DFT results

DFT (LDA) gives AlBNP (P3m1, No. 156) (in the unit cell of GaBNP) a lowest optical phonon at the zone centre (negative if imaginary) of 182.8 cm⁻¹.
DFT (PBEsol) predicts that SnGe5Si2 (P3m1, No. 156) (P3m1-ordered, unlike-pair fraction 10%) has a volume of 23 Å³ per atom.
DFT (PBEsol) predicts that SbB3N4 (Pmm2) has a density of states within about 0.2 eV of the Fermi level of 0.214 states/eV per atom.
WC gives the magnesium cadmium zinc selenide Mg2CdZn3Se6 (P3m1, No. 156) ((11-20)-plane biaxial strain: -0.5%) an electron effective mass of 0.12 electron masses.
DFT (r2SCAN) gives intermetallic LaAg2 (Imma, No. 74) ((010)-plane biaxial strain: +3%) a density of states within about 0.2 eV of the Fermi level of 0.867 states/eV per atom, an energy relative to the unstrained cell of 13.45 meV/atom and a mean in-plane stress, positive in tension of 2.926 GPa.
DFT (PBEsol) predicts that Mn3S2Se (I-4m2, No. 119) (ferromagnetic configuration) has a formation energy of -0.3 eV per atom.
DFT (r2SCAN) gives the tantalum oxide Ta2O5 (Pmmn, No. 59) (in the unit cell of V2O5) a mean distance to the nearest neighbour of 1.824 Å and a mean distance from the Ta site to its 5 nearest neighbours of 1.916 Å.
LAK gives the yttrium scandium aluminum nitride YScAl2N4 (Pmm2, No. 25) a hole mass (harmonic mean over directions) of 0.443 m_e.